| Crystal | Space group | Case | Functional | Result | experimental value |
|---|---|---|---|---|---|
| HfBeB4 | Cmmm | - | r²SCAN+rVV10 | bulk modulus 229 GPa | - |
| Zr36N2F | P-3m1, no. 164 | nonmagnetic calculation | r2SCAN | volume 22 A^3/atom | - |
| ScInTe3 | Fddd, no. 70 | - | the study of doping limits (r²SCAN, against HSE06's band edges) | p-type doping limit above the VBM 0.20 eV | - |
| Ca2BeN2 | P21/c, no. 14 | - | DD-RSH-CAM | calculated DD-RSH-CAM minimum direct gap minus fundamental gap 0.09 eV | - |
| PbYCuS3 | Pnma | - | r2SCAN | volumetric mass density 5.79 g/cm^3; energy above the convex hull of competing phases -17 meV/atom; E_coh 4.58 eV per atom | PbYCuS3 (orthorhombic): density = 5.818 g/cm³ (calculated from X-ray cell) |
| Ce2(CN2)3 | C2/m, no. 12 | - | r²SCAN+rVV10 | volumetric mass density 4.21 g/cm^3; energy above the convex hull of competing phases -82 meV/atom; E_coh 6.41 eV per atom | - |
| ordered GaSe0.5S0.5 | P-3m1, no. 164 | - | HSE06 | calculated smallest valence-to-conduction band separation at the same k-point 2.06 eV; calculated band gap in the presence of spin-orbit coupling 2.04 eV | - |
| Y4Co4Ga | C2/m, no. 12 | temperature: 1600 | PET-OMat, by classical dynamics at 300 K | linear CTE at 300 K (MD, universal potential) 11.3 10⁻⁶/K | - |
| InAsO3 | R3m, no. 160 | - | HSE06 | calculated smallest valence-to-conduction band separation at the same k-point 4.95 eV; volumetric mass density 5.06 g/cm^3; energy above the convex hull of competing phases 33 meV/atom | - |
| Cu2GaSe3 | Cc | - | r²SCAN+rVV10 | bulk modulus 75 GPa | - |
| PbGe(BO3)2 | R-3, no. 148 | H interstitial defect | the study of a defect in DD-RSH-CAM (with r²SCAN+rVV10's lattice and size correction) | DD-RSH-CAM acceptor transition level of the defect relative to the valence band maximum 4.17 eV; DD-RSH-CAM depth of the defect's deepest level from the nearer band edge 2.73 eV; EC − ED of interstitial hydrogen (DD-RSH-CAM) 2.73 eV; ΔE_form(H_i, q = +1, EF = E_VBM) from DD-RSH-CAM with a H2(g) reservoir -2.32 eV | - |
| Ba3Ge2S7 | P21/c | (100) surface | r²SCAN+rVV10 | surface formation energy 0.5 J/m^2 | - |